{"compound": "amorphous In-Ga-Zn-O (In:Ga:Zn = 4:2:3)", "system": "O atom (bonded to 2 Ga and 1 Zn at 1.84 to 2.03 Å), defect-free, melt-quenched sample 5", "method": "HSE06 on r2SCAN geometries", "remark": "such values missed their lab check; a learned potential made the glass", "¹⁷O quadrupole coupling constant (C_Q) [MHz]": 3.58}
{"compound": "amorphous InGaZnO4 of low density (5.53 g/cm³)", "system": "O atom (bonded to 2 In, 1 Ga and 1 Zn at 1.84 to 2.32 Å), defect-free, quenched sample 2", "method": "r2SCAN with semicore states", "remark": "such values missed their lab check; a learned potential made the glass", "¹⁷O quadrupole coupling constant (C_Q) [MHz]": 3.96}
{"compound": "gallium zinc oxide (amorphous, 1 Ga per 2 Zn)", "system": "O atom (bonded to 4 Zn; 3.08 Å from the defect) at an O vacancy holding two H (charge +2; as one H on metal and a hydroxyl; the missing O was bonded to 1 Ga and 3 Zn; nearest metals Ga at 1.9 Å, Zn at 1.9 Å, Zn at 2.1 Å, Zn at 2.8 Å and Zn at 3.3 Å)", "method": "LAK on r2SCAN geometries", "remark": "such values missed their lab check; a learned potential made the glass", "¹⁷O quadrupole coupling constant (C_Q) [MHz]": 2.15}
{"compound": "amorphous In-Ga-Zn-O (In:Ga:Zn = 1:2:1)", "system": "O atom (bonded to 2 In and 1 Zn at 1.92 to 2.10 Å), defect-free, melt-quenched sample 4", "method": "r2SCAN meta-GGA", "remark": "such values missed their lab check; a learned potential made the glass", "¹⁷O quadrupole coupling constant (C_Q) [MHz]": 5.56, "ηQ": 0.41}
{"compound": "amorphous In-Ga-Zn oxide (In:Ga:Zn = 2:2:1)", "system": "O atom (bonded to 1 In and 3 Ga; 3.74 Å from the defect) at interstitial H (charge +1; as a hydroxyl; nearest metals Ga at 2.3 Å, Ga at 2.5 Å, Ga at 2.5 Å, In at 2.6 Å and Zn at 3.0 Å)", "method": "LAK on r2SCAN geometries", "remark": "such values missed their lab check; a learned potential made the glass", "¹⁷O quadrupole coupling constant (C_Q) [MHz]": 2.80}
{"compound": "amorphous In-Ga-Zn oxide (In:Ga:Zn = 2:3:1)", "system": "O atom (bonded to 1 In and 2 Ga; 2.68 Å from the defect) at an O vacancy holding one H (charge -1; as H on metal; the missing O was bonded to 1 In and 2 Ga; nearest metals Ga at 1.6 Å, Ga at 2.2 Å, In at 2.5 Å, Ga at 2.7 Å and Ga at 3.5 Å)", "method": "LAK on r2SCAN geometries", "remark": "such values missed their lab check; a learned potential made the glass; it may ionize in a larger cell; metals trap two of the electrons, and in HSE06 such forms are almost never as stable as charge +1", "¹⁷O quadrupole coupling constant (C_Q) [MHz]": 5.40}
{"compound": "amorphous In-Ga-Zn oxide (In:Ga:Zn = 1:1:2)", "system": "O atom (bonded to 2 In and 1 Ga; 3.93 Å from the defect) at an O vacancy (charge 0; the missing O was bonded to 1 In, 1 Ga and 1 Zn; nearest metals Ga at 1.4 Å, In at 1.8 Å, Zn at 2.4 Å, Zn at 3.2 Å and Zn at 3.3 Å)", "method": "r2SCAN meta-GGA", "remark": "such values missed their lab check; a learned potential made the glass", "¹⁷O quadrupole coupling constant (C_Q) [MHz]": 5.57, "ηQ": 0.67}
{"compound": "gallium zinc oxide (amorphous, 2 Ga per 1 Zn)", "system": "O atom (bonded to 3 Ga at 1.83 to 1.93 Å), defect-free, melt-quenched sample 2", "method": "r2SCAN meta-GGA", "remark": "such values missed their lab check; a learned potential made the glass", "¹⁷O quadrupole coupling constant (C_Q) [MHz]": 3.59, "ηQ": 0.78}
{"compound": "In2O3 in the amorphous phase", "system": "O atom (bonded to 4 In; 3.19 Å from the defect) at an O vacancy (charge 0; the missing O was bonded to 3 In; nearest metals In at 1.5 Å, In at 1.8 Å, In at 3.0 Å, In at 3.6 Å and In at 3.7 Å)", "method": "HSE06 on r2SCAN geometries", "remark": "such values missed their lab check; a learned potential made the glass", "¹⁷O quadrupole coupling constant (C_Q) [MHz]": 1.19}
{"compound": "amorphous In-Ga-Zn-O (In:Ga:Zn = 5:1:3)", "system": "O atom (bonded to 2 In, 1 Ga and 1 Zn; 3.17 Å from the defect) at interstitial H (charge +1; as a hydroxyl; nearest metals In at 2.5 Å, In at 2.7 Å, Zn at 2.8 Å, In at 2.9 Å and In at 3.0 Å)", "method": "HSE06 on r2SCAN geometries", "remark": "such values missed their lab check; a learned potential made the glass", "¹⁷O quadrupole coupling constant (C_Q) [MHz]": 3.18}
{"compound": "amorphous In-Ga-Zn-O (In:Ga:Zn = 1:3:6)", "system": "O atom (bonded to 1 Ga and 2 Zn; to 1 Ga and 3 Zn without the defect; 3.47 Å from the defect) at interstitial H (charge -1; as H on metal; nearest metals Zn at 1.6 Å, Zn at 1.7 Å, Zn at 2.7 Å, Zn at 3.0 Å and Zn at 3.0 Å)", "method": "r2SCAN meta-GGA", "remark": "such values missed their lab check; a learned potential made the glass; usually not the lowest form at this charge; the sign means little, as η is near 1", "¹⁷O quadrupole coupling constant (C_Q) [MHz]": 3.90, "ηQ": 0.94}
{"compound": "amorphous In-Ga-Zn-O (In:Ga:Zn = 2:1:1)", "system": "O atom (bonded to 1 In and 2 Ga; 3.76 Å from the defect) at an O vacancy holding two H (charge +2; as one H on metal and a hydroxyl; the missing O was bonded to 4 In; nearest metals In at 2.0 Å, In at 2.3 Å, In at 2.4 Å, In at 2.7 Å and In at 3.6 Å)", "method": "LAK on r2SCAN geometries", "remark": "such values missed their lab check; a learned potential made the glass", "¹⁷O quadrupole coupling constant (C_Q) [MHz]": 3.72}
{"compound": "indium gallium oxide (amorphous, 1 In per 1 Ga)", "system": "O atom (bonded to 1 In and 2 Ga; 1.64 Å from the defect) at interstitial H (charge +1; as a hydroxyl; nearest metals Ga at 2.3 Å, Ga at 2.3 Å, Ga at 2.5 Å, Ga at 2.9 Å and In at 3.2 Å)", "method": "HSE06 on r2SCAN geometries", "remark": "such values missed their lab check; a learned potential made the glass", "¹⁷O quadrupole coupling constant (C_Q) [MHz]": -4.92}
{"compound": "amorphous In-Ga-Zn oxide (In:Ga:Zn = 10:1:1)", "system": "O atom (bonded to 3 In at 2.10 to 2.15 Å) (the lower in coupling of 2 such), defect-free, quenched sample 2", "method": "HSE06 on r2SCAN geometries", "remark": "such values missed their lab check; a learned potential made the glass", "¹⁷O quadrupole coupling constant (C_Q) [MHz]": 2.19}
{"compound": "amorphous In-Ga-Zn-O (In:Ga:Zn = 2:1:3)", "system": "O atom (bonded to 3 In and 1 Zn; 3.64 Å from the defect) at an O vacancy (charge 0; the missing O was bonded to 1 In, 2 Ga and 1 Zn; nearest metals Ga at 1.5 Å, In at 1.9 Å, Zn at 2.0 Å, Ga at 2.4 Å and In at 3.2 Å)", "method": "LAK on r2SCAN geometries", "remark": "such values missed their lab check; a learned potential made the glass", "¹⁷O quadrupole coupling constant (C_Q) [MHz]": 2.74}
{"compound": "indium zinc oxide (amorphous, 1 In per 1 Zn)", "system": "O atom (bonded to 3 Zn; to 1 In and 3 Zn without the defect; 3.03 Å from the defect) at an O vacancy (charge 0; the missing O was bonded to 3 In and 1 Zn; nearest metals Zn at 1.8 Å, In at 2.0 Å, In at 2.5 Å, In at 2.7 Å and Zn at 2.8 Å)", "method": "HSE06 on r2SCAN geometries", "remark": "such values missed their lab check; a learned potential made the glass", "¹⁷O quadrupole coupling constant (C_Q) [MHz]": 2.42}